{"compound": "GeO2", "space_group": "No. 40", "system": "In_Ge, on 1 of 12 sublattice sites", "method": "HISS", "theoretical gap between filled and empty levels [eV]": 3.394, "net spin moment of the cell [μB]": 1, "largest spin moment on one atom [μB]": 0.823}
{"compound": "InGa2AsSb2", "space_group": "P3m1", "system": "Si substituting for Ga (site 2 of 4), 1 in 12", "method": "WC", "theoretical gap between filled and empty levels [eV]": 0.000}
{"compound": "ordered AlAs0.75Sb0.25", "space_group": "No. 24", "system": "neutral V_Sb, 32-atom supercell", "method": "DFT-HSE06", "theoretical gap between filled and empty levels [eV]": 0.000}
{"compound": "Ga6Al2Se5S3", "space_group": "No. 156", "system": "P_S (site 2 of 3), on 1 of 9 sublattice sites", "method": "RS-DDH", "theoretical gap between filled and empty levels [eV]": 0.946, "net spin moment of the cell [μB]": 1, "largest spin moment on one atom [μB]": 0.249}
{"compound": "Ba3Ca3As2P4", "space_group": "P-62m", "system": "Lu substituting for Ba, 16.7% Lu", "method": "DFT-HSE06", "theoretical gap between filled and empty levels [eV]": 0.000}
{"compound": "MoGe5N8", "space_group": "No. 53", "system": "well-separated dopants", "method": "HISS", "theoretical gap between filled and empty levels [eV]": 1.558, "net spin moment of the cell [μB]": 4, "largest spin moment on one atom [μB]": 1.301}
{"compound": "Sn5Ge8C", "space_group": "No. 8", "system": "neutral V_Ge (site 3 of 8), 42-atom supercell", "method": "DFT-HSE06", "theoretical gap between filled and empty levels [eV]": 0.000}
{"compound": "NaSrVF6", "space_group": "No. 149", "system": "neutral H_i, 27-atom supercell", "method": "DFT-HSE06", "theoretical gap between filled and empty levels [eV]": 0.724, "net spin moment of the cell [μB]": 7, "largest spin moment on one atom [μB]": 2.348}